Calculated properties

formula  case  functional  largest I-Sn-I angle [degrees]
gaseous SnMeI3⁺  doublet, cation of: triiodo(methyl)tin  ωB97X-D3(BJ)  111